Computed values

DFT (r2SCAN) run on CrB-type BTa, Al in dilute solid solution (remark: it replaces Ta; with a chemical potential of -1.28 eV for the replaced atom) finished: solution energy E_sol (elemental solute reference) = 1.03 eV
DFT (r2SCAN) run on AsNbSi (space group P4/nmm, tetragonal), Sb in dilute solid solution (remark: it replaces As; with a chemical potential of -0.63 eV for the replaced atom) finished: solution energy E_sol (elemental solute reference) = 0.19 eV
DFT (r2SCAN) run on N₄NbTi₃ (space group Pm-3m, cubic), Si in dilute solid solution (remark: it replaces Nb; with a chemical potential of -1.65 eV for the replaced atom) finished: solution energy E_sol (elemental solute reference) = 0.31 eV
DFT (r2SCAN) run on Ag₂AlSc (space group Fm-3m, cubic), Si in dilute solid solution (remark: it replaces Ag; with a chemical potential of -0.07 eV for the replaced atom) finished: solution energy E_sol (elemental solute reference) = 0.09 eV
DFT (r2SCAN) run on alpha-Si₂W, Mg in dilute solid solution (remark: it replaces Si; with a chemical potential of -0.46 eV for the replaced atom) finished: solution energy E_sol (elemental solute reference) = 0.89 eV
DFT (r2SCAN) run on AlB2-type B₂Y, Si in dilute solid solution (remark: it replaces B; with a chemical potential of -0.94 eV for the replaced atom) finished: solution energy E_sol (elemental solute reference) = -1.02 eV
DFT (r2SCAN) run on Cu₄Sn₂Sr (space group I4/mcm, tetragonal), In in dilute solid solution (remark: it replaces Sn; with a chemical potential of -0.28 eV for the replaced atom) finished: solution energy E_sol (elemental solute reference) = -0.15 eV
DFT (r2SCAN) run on orthorhombic NiGe (space group Pnma), dilute Sb solute (remark: it replaces Ge; with a chemical potential of -0.23 eV for the replaced atom) finished: solution energy E_sol (elemental solute reference) = 0.40 eV
DFT (r2SCAN) run on CoRu3 (space group P-6m2), dilute S solute (remark: it replaces Co; with a chemical potential of 0.0 eV for the replaced atom) finished: solution energy E_sol (elemental solute reference) = 0.45 eV
DFT (r2SCAN) run on Co2B (space group I4/mcm), dilute Ba solute on Co's site (remark: with a chemical potential of 0.0 eV for the replaced atom) finished: solution energy E_sol (elemental solute reference) = 9.09 eV
DFT (r2SCAN) run on ε-NTa (space group P-62m, hexagonal), Ru in dilute solid solution (remark: it replaces Ta; with a chemical potential of -1.69 eV for the replaced atom) finished: solution energy E_sol (elemental solute reference) = 2.20 eV
DFT (r2SCAN) run on rocksalt CTi, dilute La-for-Ti substitution (LaTi) (remark: with a chemical potential of -1.96 eV for the replaced atom) finished: solution energy E_sol (elemental solute reference) = 5.38 eV